| crystal | space group | case | method | remark | result |
|---|---|---|---|---|---|
| TiB2 | P6/mmm | C trapped at a vacancy of Ti, C next to 3 B, host B displaced off the lattice sites, including the vacancy's formation, C taken from CH4 with release of H2, removed Ti referred to the pure element | r²SCAN | not checked against measurements | dissolution energy neglecting zero-point vibrations 9.21 eV; solution energy E_sol including zero-point energy 8.66 eV |
| the transition state in the aqueous cleavage of the Si-O bond of Si(C(CH3)3)(CH3)2-OSiH3 (a cluster model of a silylated oxide or low-k film) by HF2⁻ | - | 3 further explicit waters, etchant at 1 mol/L, direct path with no adduct; at this point: Si-F forms, Si-O breaks and H transfer | B3LYP-D4/C-PCM | - | Si–O(leaving group) distance 1.812 Å; modulus of the imaginary frequency ωi 110 cm-1; incipient Si–F bond length 2.289 Å; forming bond–leaving group bond angle 173 ° |
| bare tetragonal SrTiO3(001), SrO-ended | - | ordered monolayer of the phosphonic acid C4H11O3P (R-PO(OH)2 → RPO3H* + H*, R = butyl, H* on a surface anion), coverage 3.3 molecules nm⁻², 1 per surface cell | r²SCAN+rVV10 on rev-vdW-DF2 geometries | not checked against measurements; protons moved, so the layer isn't quite the equation's product | SAM formation energy per molecule vs the unfunctionalized surface and gas-phase precursor (negative if exothermic) -3.45 eV |
| a-SiO₂ terminated by OSi(CH3)3 (2.1 nm⁻²) and OH (2.1 nm⁻²) | - | C atom (in C5H8O2; bonded to 2 C and O) of reacted acetylacetone (enol) (turned into C6H11O2 (with CH3 from the slab, on Si)), adsorbed at an areal density of 0.69/nm² | r²SCAN ΔSCF on r²SCAN+rVV10 geometries | not checked against measurements; one small patch, and a learned potential made the glass; the surface is metastable, as it has a lower form; other products may be lower | C 1s XPS chemical shift with respect to the C atom of gaseous acetylacetone that is bonded to O and 2 C and lies 1.31, 1.38 and 1.49 Å from its non-hydrogen neighbours -1.82 eV; initial-state part of the C 1s shift (relative to C bonded to O and 2 C in gaseous Hacac, 1.31, 1.38 and 1.49 Å from its heavy neighbours) -1.18 eV; final-state (screening) part of the C 1s shift (relative to C bonded to O and 2 C in gaseous Hacac, 1.31, 1.38 and 1.49 Å from its heavy neighbours) -0.64 eV |
| Fe_3 on bare Si(100)-p(2×2) with tilted (buckled) dimers | - | most stable isomer not lying flat on the surface | r²SCAN+rVV10 | may include a change of the surface itself; an atom lies within the surface | shortest intracluster Fe–Fe distance 2.26 Å; distance to the nearest surface Si atom 2.33 Å; Bader net charge on the supported cluster (positive = electron-deficient) 0.32 e; Hirshfeld-partitioned net spin moment on the supported cluster 6.9 μB; energy to detach the cluster from the support with its shape held frozen (positive if bound) 8.13 eV |
| MgZnSe₂ | P4̄m2, No. 115 | Bi_Mg defect, ordered alloy | HSE06 | a lower state may be missing; a charge may not be stable; a further charge may be stable | lowest value of q among the stable charge states -1 e |
| one additional Br atom incorporated in an amorphous TiSi matrix | - | avg. across cells | r²SCAN | not checked against measurements; a site's energy may be too low, if the glass itself settled; a most stable site has a host atom moved to another place, and a lower one may have been missed; a saddle's energy may be too low, if the glass itself settled; an unconverged hop may be higher; the chain of hops may not join up in DFT; a learned potential made the glass | ZPVE correction to the diffusion activation energy -0.01 eV |
| pristine GaN(101̄0) | - | etch step (*N)2(*NH)GaBr → the surface without it + GaBr(g) (GaBr leaving; once the site has reacted with 1 HBr), simulation box with 0.99 nm² in-plane area | r²SCAN+rVV10 | not checked against measurements; it's only for a move to another site | E(adsorbed products) − E(reactants), before desorption 3.48 eV |
| Si₀.₇₅Ge₀.₂₅(001) channel strained to Si with HfO₂/SiO₂ as gate dielectric | - | Si atom (bonded to 1 O at 1.66 Å and 3 Si at 2.38 to 2.47 Å; 2.0 Å from the defect's centre; 0.4 Å into the Si0.75Ge0.25 from the Si0.75Ge0.25/SiO2 interface at the channel's upper face) at an O vacancy with added F (charge -1; 0.6 Å into the amorphous SiO2 from the Si0.75Ge0.25/SiO2 interface at the channel's upper face) in a stack | r²SCAN ΔSCF on HSE06 geometries | atoms' shifts narrowly missed their lab check; one small model of the interface; the alloy is an ordered stand-in; the frozen core made Si's shifts 12% too large in test molecules | Si 2p core-level shift relative to the same atom in the defect-free structure -1.25 eV |
| O substituting for N at the Σ13 (510)[001] symmetric tilt grain boundary in rock-salt TiN | - | preferred segregation site, areal solute density 1/0.91 nm⁻² | r²SCAN | - | r_min(O–Ti) measured from the solute 2.12 Å; r_min(O–N) measured from the solute 2.92 Å; net Bader charge of the O solute -1.43 e; O solute Voronoi volume 15.0 Å³ |
| amorphous gallium zinc oxide with an atomic Ga:Zn ratio of 2:1 | - | Zn atom (bonded to 5 O; 3.06 Å from the defect) at an O vacancy (charge 0; the missing O was bonded to 2 Ga and 1 Zn; nearest metals Ga at 1.4 Å, Ga at 1.5 Å, Zn at 2.1 Å, Zn at 3.1 Å and Ga at 3.1 Å) | r²SCAN | such values missed their lab check; a learned potential made the glass | ⁶⁷Zn quadrupole coupling constant (C_Q) -8.2 MHz; EFG asymmetry parameter η 0.61 |
| cubic Y2O3 | Ia-3 | Zr on Y's site next to a vacancy of Y, charge -1, spin 1/2, on the Y site with 6 O at a mean 2.28 Å and the Y site with 6 O at a mean 2.28 Å, about C1 symmetry, nucleus: O with 3 Y at 2.28 to 2.40 Å, with the most spin | HSE06 | this charge is never the stable one | PAW-sphere p spin population of the atom 0.686 electrons |
| Hf₀.₅Zr₀.₅O₂ (polar orthorhombic, Pca2_1) co-doped with Gd on 6.25% and Ge on 3.12% of cation sites, with charge-compensating vacancies on 1.56% of the O sublattice | - | σ = 0, Zr₁₅Hf₁₄Gd₂GeO₆₃ SQS (one configuration), monodomain, direction 1 = longest axis, direction 3 = +P defined from the fluorite structure | LDA | not checked against measurements | e31 piezoelectric coefficient -0.91 C/m²; e32 piezoelectric coefficient -1.23 C/m²; e15 piezoelectric coefficient 0.02 C/m²; e24 piezoelectric coefficient 0.68 C/m² |
| corundum (Al₂O₃) | - | Taᵢ defect, μ_tot(q = +1) = 2 μB, μ_tot(q = 0) = 1 μB | r²SCAN | this method missed its lab check | (+1/0) thermodynamic transition level above the valence band edge 6.17 eV; (+1/0) thermodynamic transition level below the conduction band edge 0.99 eV |
| amorphous gallium zinc oxide with an atomic Ga:Zn ratio of 1:1 | - | Ga atom (bonded to 5 O; to 4 O without the defect; 3.96 Å from the defect) at an O vacancy (charge 0; the missing O was bonded to 2 Ga and 1 Zn; nearest metals Ga at 1.5 Å, Ga at 1.7 Å, Zn at 2.5 Å, Ga at 3.5 Å and Ga at 3.8 Å) | LAK on r²SCAN geometries | such values missed their lab check; a learned potential made the glass | C_Q (e²qQ/h) of ⁷¹Ga 23.0 MHz |
| amorphous indium gallium zinc oxide with an atomic ratio of In:Ga:Zn = 2:1:1 | - | H atom (neighbours Ga at 1.57 Å (which has 3 O), Ga at 1.99 Å (4 O); nearest O at 2.46 and 2.49 Å) at an O vacancy with one H 2.4 Å away (charge 0; as H on metal; the missing O was bonded to 1 In and 2 Ga; the metals nearest to the vacant site are In at 1.8 Å, In at 2.4 Å, Ga at 2.6 Å, Zn at 3.0 Å and Ga at 3.5 Å) | LAK on r²SCAN geometries | not checked against measurements; a learned potential made the glass; this form is never the stable one in HSE06 | ¹H isotropic hyperfine coupling constant 45.7 MHz; smallest-magnitude principal value of the ¹H hyperfine tensor 41.9 MHz; intermediate-magnitude principal value of the ¹H hyperfine tensor 43.4 MHz; strongest principal hyperfine coupling to the hydrogen-1 nucleus 51.9 MHz |
| a Ga dangling bond (backed by three N) near the interface of SiO2 on the polar faces of Al0.25Ga0.75N | - | 0.6 Å into the Al0.25Ga0.75N from interface 1, the metal face, (0001), of Al0.25Ga0.75N against SiO2, total charge 0, reaction: Ga-H → bare Ga + H on a nearby anion | RPBE | one path at one site in one model; the end is hardly a minimum; the products have a lower arrangement; no saddle lies above both ends; not checked against measurements | reverse activation energy 0.00 eV |
| insertion VCl₄(g) + SiF₂(g) → V(SiClF₂)Cl₃(g) | - | - | PW6B95-D3(BJ)//ωB97X-D3(BJ) | the same calculation in ωB97M-V missed its lab check on transition metals' reaction enthalpies | enthalpy of reaction at 298 K -116.4 kJ mol⁻¹ |
| reaction HfCpNCl2* → HfNCl2* + (Cp)* on Hf/N-terminated HfN(100) | - | - | harmonic transition-state theory on RPBE//rev-vdW-DF2 | the saddle is mainly another motion than the bond's breaking | log10 kf(200 °C) in s⁻¹ -2.1; log10 kf(300 °C) in s⁻¹ 0.8; log10 kf(400 °C) in s⁻¹ 2.8; log10 of the backward rate constant in site⁻¹ s⁻¹ at 300 °C and unit coverages -0.9 |
| Zn and Hf co-doped wurtzite AlN (8.33% and 8.33% of cation sites, respectively) | - | (0001) film biaxially strained by +3%, one Al₄₀Zn₄Hf₄N₄₈ SQS, P reversal in 48 f.u., lowest path found, path unconstrained | r²SCAN | not checked against measurements | ferroelectric switching barrier 68.4 meV per formula unit |
| Mo(110) with one atom added on the surface | - | added Mo atom (originally bonded to 4 Mo) carrying 2 acac, periodic surface cell, 1.75 nm² in area | r²SCAN+rVV10 | a state may be metastable | shortest Mo–surface bond length 2.55 Å; remaining back-bond count of the Mo atom to the surface 4 |
| single Re atom adsorbed on the pristine β-Mo₂N(001) surface | - | - | RPBE | the same calculation in r2SCAN+rVV10 missed its lab check on metal adatoms; the adatom is metastable, as it's lower once it enters or rearranges the surface; functionals disagree on its spin | adatom adsorption energy E_ads (gas-phase atom as zero, negative if bound) -4.283 eV |
| reaction Ru(cymene)(chd)* → Ru(cyclo[CH2CHCHCHCHCH])(cymene)* + H* on Ru(10-15) precovered with 5.9 CO per nm² | - | 1.69 nm² cell, chd: 1,3-cyclohexadiene, cymene: p-cymene | harmonic transition-state theory on optB88-vdW//rev-vdW-DF2 | the same calculation in rev-vdW-DF2 missed its lab check on clean surfaces' barriers; the barrier may be too high, as the path starts above the reactants' lowest state; any barrier to entering the layer is left out; may be too fast, as any rise to the separated fragments isn't counted | log10 of the unblocked reaction probability per gas-surface encounter at 300 °C (no blocking by the layer) 0.0 |
| CoH(PF₃)₄(g) + 2 SiCl₄(g) + 7/2 H₂(g) → CoSi₂(s) + 4 PF₃(g) + 8 HCl(g) | - | - | optB88-vdW//rev-vdW-DF2 | this method missed its lab check, putting depositions too far uphill | electronic energy change of the reaction, ΔE 7.09 eV; free energy of reaction, ΔGr, at 200 °C and a partial pressure of 1 bar for each gas 2.60 eV; free energy of reaction, ΔGr, at 300 °C and a partial pressure of 1 bar for each gas 1.72 eV; free energy of reaction, ΔGr, at 400 °C and a partial pressure of 1 bar for each gas 0.86 eV |
| 4H-SiC | P63mc | Si on C's site next to vanadium (V, which isn't a vacancy) on Si's site, 4H polytype, charge -1, spin 1, on the quasi-cubic site of C and the quasi-cubic site of Si, about C3v symmetry, nucleus: V with 4 C at 2.00 to 2.42 Å and 4 Si at 2.28 to 2.65 Å, part of the defect and with the most spin | DD-PBE0 on HSE06 geometries | not checked against measurements | eQV_zz/h (⁵¹V) 3.00 MHz |
| TeO₂ glass | - | reaction Te-O + NH3 → Te-NH2 + H-O of one molecule with one Te-O bond, transition state for one 1.95 Å Te–O bond chosen for a low TS energy, attacked Te bonded to 4 O, leaving O bonded to 2 Te with a bond angle of 134° | r²SCAN+rVV10 | a learned potential made the glass; leaves out any barrier to the bond's final parting | wavenumber of the imaginary mode with the remaining glass immobilised 652 cm-1; Te–O distance (attacked atom to leaving atom) 2.32 Å; separation between the Te under attack and the incoming molecule's N 2.10 Å; distance between the N of the molecule and the transferred H 1.32 Å; r(leaving O···transferred H) 1.15 Å |
| monoclinic ZrO₂ | P2₁/c, No. 14 | N_O-Y_Zr, charge +1, spin 1/2, on the O site with 3 Zr at a mean 2.09 Å, about C1 symmetry, nucleus: Zr with 6 O at 2.07 to 2.28 Å and 1 N at 2.28 Å, 2.28 Å from the atom with the most spin | HSE06 | - | ⁹¹Zr nuclear quadrupole coupling constant (NQCC) 29.1 MHz; EFG asymmetry parameter η 0.14; N↑ − N↓ in the atom's Voronoi cell -0.006 electrons; s contribution to the site's PAW-sphere spin magnetisation -0.002 electrons; PAW-sphere p spin population of the atom -0.001 electrons; d-projected spin magnetization within the atom's PAW sphere -0.006 electrons |
| otherwise H-covered C(001)-2×1 (diamond) | - | reaction PH3(g) → PH2* + H* (dissociative adsorption) at the two atoms of one dimer (bare C and bare C), slab model with a 1.01 nm² lateral cell | RPBE//r²SCAN+rVV10 | r2SCAN+rVV10 missed its lab check on barriers; a lower path may exist | activation barrier relative to the adsorbed state 0.41 eV; transition-state energy relative to the separated reactants 0.51 eV; reverse activation energy 2.75 eV; overall activation energy, largest rise from any state to a later one 0.51 eV |
| β-Ga2O3 | C2/m | Pt on Ga's site, charge 0, spin 1/2, on the Ga site with 6 O at a mean 2.00 Å, about C1 symmetry, nucleus: O with 3 Ga at 1.89 to 2.11 Å and 1 Pt at 2.06 Å, 2.06 Å from the atom with the most spin | r²SCAN on HSE06 geometries | in a test radical the isotropic part was over 25% off the all-electron value | ¹⁷O hyperfine coupling (Axx + Ayy + Azz)/3 -12.8 MHz; anisotropic part b of the ¹⁷O hyperfine interaction (A∥ = a_iso + 2b) -2.80 MHz |
| wurtzite BeO | - | C_Be defect, in the q = +2 charge state | PBEsol (partly with r²SCAN force constants) + T-matrix | not checked against measurements; the defect's scattering is probably a little low; a charged defect's resonance can depend on the cell's size | lowest-lying phonon scattering resonance frequency, phase-shift derived, sharp or broad 13 THz |
| As₂Se₃ glass | - | reaction As-As + HF → As-F + H-As of one molecule with one As-As bond, at one 2.57 Å bond picked for a low product, with the attacked As bonded to 2 Se and 1 As, and the leaving As to 2 Se and 1 As at angles of 97° and 98° to the bond, at the transition state | r²SCAN+rVV10 | a learned potential made the glass; other bonds change too; a higher saddle may lie on the way | Bader atomic charge Q of the attacked arsenic centre 0.46 e; Bader charge of the leaving arsenic 0.39 e; net atomic charge of the molecule's F from Bader analysis -0.72 e; atoms-in-molecules (AIM) net charge of the transferred hydrogen 0.17 e |
| gas-phase proton-transfer reaction WOCl₄ + HBr → WOBrCl₃ + HCl | - | - | PBE0-D3(BJ)//ωB97X-D3(BJ) | the same calculation in ωB97M-V missed its lab check on activation energies | H(TS) − H(separated reactants) at 298 K on the singlet (S = 0) surface 28.8 kJ mol⁻¹ |